Calculated properties

triclinic Tl6SeI5 (space group P1, #1), pair arrangement: intermediate | r2SCAN+rVV10 | E_int of the pair (< 0 for attraction) -0.400 eV
monoclinic cadmium mercury sulfide (Cd3HgS4) (space group Pm, #6) | PBE | ρ_calc 5.280 g/cm3 | average nearest-neighbour interatomic distance 2.565 Å | a 6.846 Å | unit-cell parameter b 4.205 Å | unit cell dimension c 7.276 Å | β angle of the conventional unit cell 90.01 deg
L10 CoPt (space group P4/mmm, #123), (110) facet, 9.4 Å thin film | PET-OMat-S (machine-learned potential) | γ_surf 2.18 J/m2
tetragonal intermetallic TaWAl6 (space group P4/mmm, #123), neutral V_Ta, calculated in a cell of 32 atoms | PBEsol (remark: doubtful) | N(E) within ~0.4 eV of EF 0.402 states/eV per atom
tetragonal Na4SSe (space group P4/mmm, #123), (101) facet, 3.8 Å thin film | PBEsol | CBM depth below vacuum 1.77 eV
orthorhombic Nb2GeS (space group Imm2, #44), (010) facet, 6.9 Å thin film | optB86b-vdW (remark: doubtful: it includes the strain energy of another functional's geometry) | γ_surf 2.46 J/m2
tetragonal niobium vanadium boride (Nb2VB3) (space group I4/mmm, #139) | LDA | N(E) within ~0.4 eV of EF 0.246 states/eV per atom | Hill-averaged shear modulus GH 158.4 GPa | aggregate Young's modulus Y (VRH) 393.5 GPa | largest normal-mode wavenumber at the simulation cell's Brillouin-zone center 706.4 1/cm
monoclinic In2SeS (space group Pm, #6) | r2SCAN+D3(BJ) | E_form -0.70 eV/atom